DFT results

cesium manganese chloride (CsMnCl3) in Pm-3m by r2SCAN+U -> density 3.61 g/cm³, energy above competing phases 12 meV/atom [measured: CsMnCl3 (CsMnCl3 I (rhombohedral, 9-layer), R-3m): density 3.48 g/cm³ (immersion)]
KLiCdS2 in P2/m by r2SCAN+rVV10 -> density 3.24 g/cm³, energy above competing phases -26 meV/atom, cohesive energy 3.25 eV/atom